Computed values

crystal & system & functional & remark & deformation energy of the surface [eV] & deformation energy of the adsorbate [eV] & interaction energy of the deformed adsorbate and surface [eV] & nonlocal dispersion term of the adsorption energy [eV] \\
\hline
ZrCp(NMe2)3 adsorbed on bare monoclinic HfO2(001) & non-dissociative adsorption, θ = 0.95 nm⁻² & r²SCAN+rVV10 & partly dissociated, with a bond stretched by over 18%; the surface is metastable, as it has a lower form; a bond of the surface opens & 1.80 & 3.44 & -9.50 & -1.19 \\